Simulation summary

HSE06 gives a neutral Ru vacancy (11-fold site) in MgRu6As4 in P-6m2 (33-atom cell) a density of states within about 0.4 eV of the Fermi energy of 0.421 states/eV per atom.
r2SCAN+SOC predicts that the Mo4 Nb1 Ti1(100) surface in Cmmm, No. 65 (film thickness 8.9 Å) has a workfunction of 4.44 eV.
HISS predicts that the Au1 Ga1 Zr1(11-20) surface in P-6m2, No. 187 (film thickness 6.5 Å) has a calculated bandgap energy of 0.00 eV.
PBEsol gives Al4 Co3 Mn8 Ni1 in P-43m, No. 215 (remark: doubtful) a D_calc of 7.181 g/cc, a mean NN distance of 2.443 Å, an a-axis lattice constant of 5.657 Å, an average bond length from Co to its 8 closest atoms of 2.446 Å and an average bond length from Ni to its 8 closest atoms of 2.460 Å.
r²SCAN predicts that the Al1 Y1(001) surface in Cmcm, No. 63 (film thickness 4.4 Å) has a workfunction of 3.36 eV.
r²SCAN gives the Cl6 Hg1 K2 Mn1(110) surface in P-1, No. 2 (film thickness 7.2 Å) (remark: not the ground state) a highest spin moment of any atom of 4.391 μ_B.
LDA+U predicts that the (11-20) surface of O3-NaCoO2 in R-3m (5.8 Å film) has a highest spin moment of any atom of 2.996 μ_B.
HISS gives the Cd_In defect (site 4 of 4) in As3 Ga2 In4 N3 in P3m1, No. 156 (1 of 16 replaced) a density of states within about 0.4 eV of the Fermi energy of 0.089 states/eV per atom.
HSE06 gives the Pb_In defect (site 1 of 5) in Cu11 In9 in P2/m, No. 10 (1 of 18 replaced) a density of states within about 0.4 eV of the Fermi energy of 0.219 states/eV per atom.
r2SCAN+rVV10+SOC predicts that the Ca1 H4 Pt1(110) surface in Immm, No. 71 (film thickness 12.0 Å) has an electron affinity of 3.76 eV.
PBEsol predicts that BaPdAg2Ga4 in R-3m has a bulk modulus K of 66 GPa.
HSEsol gives the (010) surface of Y4N2Te3 in C2/m (8.1 Å film) a calculated min. direct gap of 1.938 eV.
HSE06 predicts that the Ag_Ca defect in reznitskyite (CaMgVO4F) (1 of 4 replaced) has an a-axis lattice constant of 6.667 Å, a b of 8.952 Å, a c of 7.252 Å, a mean dopant-site bond length (CN = 7) of 2.522 Å and a relative change in volume per atom of -0.242 %.
PET-OMat-S (machine-learned potential) gives the Ge_S defect (site 3 of 3) in Pd1 S6 Ta2 in C2/m, No. 12 (1 of 18 replaced) (remark: doubtful: it includes the strain energy of another functional's geometry) a substitutional energy of 2.11 eV.
HSE06 predicts that the Pt1 Sc3 Si2 Zn3(10-10) surface in P-62m, No. 189 (film thickness 16.9 Å) has a calculated bandgap energy of 0.00 eV.
HSE06 gives the Al1 Cu3 Ti2(10-10) surface in P63/mmc, No. 194 (film thickness 8.5 Å) a workfunction of 3.81 eV.